tetragonal Y3Ru2Au [P4/mmm] | hybrid DFT (HSE06) | theoretical band gap: 0.00 eV
tetragonal Zr2FeNi9 [P4/mmm] | MACE-MPA-0 (machine-learned potential) (remark: without LO-TO splitting) | highest zone-center phonon frequency: 250 cm⁻¹
tetragonal Ni8Mg [I4/mmm] | hybrid DFT (HSE06) | volume: 11.7 Å³ per atom
rhombohedral BaCu2Ga [R-3m] | hybrid DFT (HSE06) | theoretical band gap: 0.00 eV
Nb2Ti4Ta3 [P-3m1] | SevenNet-l3i5 (machine-learned potential) | volume: 17.7 Å³ per atom
monoclinic Ag2CdSiS3Te [Cm], +0.8% isotropic strain within the (001) plane | DFT (PBEsol) | mean electron effective mass: 0.14 electron masses
tetragonal Nb6MoRu [I4/mmm], shear strain of +2.4% between the [110] and [001] directions | r²SCAN+rVV10 | density of states within about 0.2 eV of the Fermi level: 0.622 states/eV per atom
tetragonal CaMg2AgSi [I4mm] | SevenNet-0 (machine-learned potential) | volume: 22.7 Å³ per atom
monoclinic ZrPtS3Se [Pm] | vdW-DF-cx (remark: doubtful: it includes the strain energy of another functional's geometry) | formation energy: -1.10 eV per atom
tetragonal Ca2SnSiP4 [I-4] | hybrid DFT (HSE06) | theoretical band gap: 2.14 eV
cubic CuSn3 [Pm-3m] | DFT (r2SCAN) | density: 7.480 g/cm³ | mean distance to the nearest neighbour: 3.206 Å | lattice constant a: 4.533 Å | mean distance from the Sn site to its 12 nearest neighbours: 3.206 Å
orthorhombic AgCNS, ε = +2% along [001], all other strain components zero | DFT (r2SCAN) | mean electron effective mass: 0.75 electron masses